DFT results

Formula & Symmetry & Method & Result \\
\hline
rhombohedral HfLa2O6Sr & R-3, No. 148 & hybrid DFT (HSE06) & theoretical band gap 5.49 eV \\
tetragonal Ag2CuSbSe4 & I-42m, No. 121 & DFT (PBEsol) & DOS within ~0.2 eV of EF 0.360 states/eV per atom; VRH shear modulus G 13.80 GPa; modulus of elasticity (Hill average) 38.42 GPa; elastic stiffness constant C11 68.62 GPa; elastic stiffness constant C12 51.65 GPa; elastic stiffness constant C13 55.57 GPa \\
orthorhombic B4Co4NbTa & Cmmm, No. 65 & PET-OMat-S (machine-learned potential) & bulk modulus B 274 GPa \\
orthorhombic Br3CsCuFr3 & Amm2, No. 38 & DFT (PBEsol) & bulk modulus B 11 GPa \\